DFT results

- Mg4ZnO5 (space group C2/m): DFT (PBEsol) a-axis lattice constant 9.900 Å, unit-cell edge length b 2.989 Å, c-axis length 7.312 Å, lattice parameter β (conventional cell) 119.5 deg
- ordered Sc0.5In0.5N, thin (010)-oriented layer, thickness ≈ 9 Å: DFT (PBEsol) a-axis lattice constant 3.243 Å, unit-cell edge length b 6.404 Å, average nearest-neighbor distance 2.232 Å, distance between the outermost atomic planes 6.925 Å